Calculations on a sheet of SnSb2Te4 with LDA yield an ionization potential of 5.2 eV.
With PBE+D3, we obtain for a sheet of Ga2TeSe (bilayer, one layer rotated by 180°, Se directly above Ga) (remark: doubtful) an ionization potential of 4.7 eV.
With PBE+D3(BJ), we obtain for a sheet of InGaSe2 (two layers, turned 180°, Se over a hollow) (remark: doubtful) an ionization potential of 5.7 eV.
Calculations on a sheet of lead bromide (PbBr2) (parallel bilayer, Br-on-Pb stacking) with HSE06@PBE yield an ionization potential of 7.5 eV.